{"compound": "elementary step N2H4* + F* ⟶ NH2NH* + HF* on F-precovered Rh(111) at 9.9 F per nm²", "system": "1.01 nm² of surface per periodic cell", "method": "rev-vdW-DF2", "N-H bond length in the transition state (breaking bond) [Å]": 2.02, "length of the forming H-F bond in the transition state [Å]": 0.97, "imaginary frequency of the transition state (magnitude, rigid slab) [cm⁻¹]": 456, "Q_ads^TS (Bader, net) [e]": 0.23, "zero-point energy correction to the forward activation energy [eV]": -0.10}
{"compound": "the reaction Ta((CH3)3CN)(N(CH3)2)(NH3)* → Ta((CH3)3CN)(N(CH3)2)(NH2)* + H* on N-terminated ε-TaN(10-11)", "method": "rev-vdW-DF2", "N-H bond length in the transition state (breaking bond) [Å]": 1.44, "imaginary frequency of the transition state (magnitude, rigid slab) [cm⁻¹]": 1108, "Q_ads^TS (Bader, net) [e]": 0.05, "zero-point energy correction to the forward activation energy [eV]": -0.17}
{"compound": "reaction Hf(MeCp)2(NH)* → Hf(MeCp)2N* + H* on Hf/N-terminated HfN(100)", "method": "rev-vdW-DF2", "N-H bond length in the transition state (breaking bond) [Å]": 1.56, "imaginary frequency of the transition state (magnitude, rigid slab) [cm⁻¹]": 1428, "Q_ads^TS (Bader, net) [e]": -1.36, "zero-point energy correction to the forward activation energy [eV]": -0.15}